When GeBi2Sb2Se7 in P-3m1 is calculated with rev-vdW-DF2 (remark: doubtful: the gap is so narrow that the bands may be crossed or inverted), the theoretical smallest direct gap is 0.068 eV.
When InLa₂O₆Sc in Fm-3m, No. 225 is calculated with DFT (PBEsol), the density is 6.581 g/cm³, the mean distance to the nearest neighbour is 2.185 Å, the lattice constant a is 8.136 Å and the mean distance from the In site to its 6 nearest neighbours is 2.063 Å.
When Al₃AsPSb in P3m1, No. 156 is calculated with DFT (PBEsol), the hole mass (harmonic mean over directions) is 0.248 m_e, the shear modulus (Hill average) is 36.37 GPa, the Young's modulus (Hill average) is 92.55 GPa, the elastic constant C11 is 122.2 GPa and the elastic constant C12 is 42.37 GPa.
When Ge₄Si₃Sn in Pmm2, No. 25 ((001) biaxial strain, ε = +2%) is calculated with PET-OMat-S (machine-learned potential), the energy relative to the unstrained cell is 6.378 meV/atom and the mean in-plane stress, positive in tension is 2.106 GPa.
Measurements on SiC (P63mc) find a band gap of 3.3 eV (2H, indirect). We ran DFT (LDA) on 2H-silicon carbide in P6₃mc, No. 186 (initially wurtzite) and found that its theoretical band gap is 2.2 eV.
When CdCl₂F₂Na₂ in P4/mmm, No. 123 is calculated with PET-MAD-S 1.6+D3(BJ) (machine-learned potential), the energy of formation is -2.1 eV/atom.
We ran SevenNet-0+D3(BJ) (machine-learned potential) on PtS₅SeSn₂ in Cm, No. 8 and found that its volume is 21 Å³/atom.
We ran DFT (PBEsol) on HfMoN₂ in P-6m2, No. 187 ((0001) biaxial strain, ε = -1%) and found that its density of states within about 0.2 eV of the Fermi level is 0.588 states/eV per atom, its energy relative to the unstrained cell is 3.572 meV/atom and its mean in-plane stress, positive in tension is -5.229 GPa.
We ran DFT (PBE) on HfN₄TiZr₂ in Pmm2, No. 25 (+1.5% strain applied along the [100] axis) and found that its longest distance from Ti to its first shell of neighbours is 2.253 Å and its mean transverse strain is -0.395 %.
We ran DFT (PBEsol) on gamma-cuprous bromide in F-43m, No. 216 ((001) biaxial strain, ε = +1%) and found that its lowest optical phonon at the zone centre (negative if imaginary) is 139.6 cm⁻¹.
We ran PET-OMAD-S+D3(BJ) (machine-learned potential) on Sb2Se2Te in R-3m (+3% biaxial strain in the (0001) plane, other dimensions held) and found that its lowest optical phonon at the zone centre (negative if imaginary) is 55.15 cm⁻¹.
When cubic BZO (at 5 GPa) is calculated with BLYP, the bulk modulus is 163 GPa.